Sc5NiPd4 in P4/mmm by r²SCAN -> ρλ along the worst axis 9.50 ×10⁻¹⁶ Ω m²
Ba3Bi(BO3)3 in R-3 by r²SCAN -> abs(CQ) for B 2.99 MHz, highest ν_NQR(B) 1.50 MHz
K3HBrCl in P21/m by r2SCAN+rVV10 shifted to the HSE06 gap -> lowest photon energy with direct absorption coefficient α_dir ≥ 1 μm⁻¹ 5.20 eV, calculated absorption edge offset above Eg 0.44 eV, lowest photon energy with direct absorption coefficient α_dir ≥ 10 μm⁻¹ 5.28 eV, direct contribution to the absorption coefficient at 589 nm 0.00 per μm, ideal solar cell efficiency for a 0.5 μm thick absorber with direct absorption only 0.0 %
orthorhombic CaZrO3 in Pnma by r2SCAN shifted to the HSE06 gap -> lowest photon energy with direct absorption coefficient α_dir ≥ 1 μm⁻¹ 5.78 eV, calculated absorption edge offset above Eg 0.14 eV, lowest photon energy with direct absorption coefficient α_dir ≥ 10 μm⁻¹ 6.00 eV, direct contribution to the absorption coefficient at 589 nm 0.00 per μm, ideal solar cell efficiency for a 0.5 μm thick absorber with direct absorption only 0.0 %
HfZr3N4 in R-3m by r²SCAN -> ρλ along the worst axis 8.54 ×10⁻¹⁶ Ω m²
Ba4CeRh3O12 in C2/m by r²SCAN -> dNN(Rh–O) 1.96 Å, dNN(Ce–O) 2.20 Å, dNN(Ba–O) 2.81 Å
HfMo2 in P63/mmc by r²SCAN -> lightness (L*) 84, a* (CIELAB colour) 0.00, CIE b* 3, CIELAB chroma 3
TiTa2Nb2B6 in Cmmm by r²SCAN -> principal EFG component Vzz at the Ti site -2.10 ×10²¹ V/m², asymmetry parameter of the electric field gradient at Ti 0.80, abs(CQ) for Ti 12.5 MHz, highest ν_NQR(Ti) 2.50 MHz, principal EFG component Vzz at the Ta site 5.77 ×10²¹ V/m², asymmetry parameter of the electric field gradient at Ta 0.89
Co3Ni4Ir2 in C2/m by r²SCAN -> avg. Bader vol. (Co) 10.1 Å³, avg. Bader vol. (Ni) 10.4 Å³, avg. Bader vol. (Ir) 16.5 Å³
NiCu3 in C2/m by r²SCAN -> interband ε2 at 0.5 eV 36, interband ε2 at 0.75 eV 38, interband ε2 at 1 eV 31, interband ε2 at 1.25 eV 28, interband ε2 at 1.5 eV 24, interband ε2 at 2 eV 17
Li2PtH2 in Immm by r²SCAN -> abs(CQ) for H 0.093 MHz, highest ν_NQR(H) 0.071 MHz
PuTiF6 in P-1 by r2SCAN+U -> average volume per atom 16.1 Å³/atom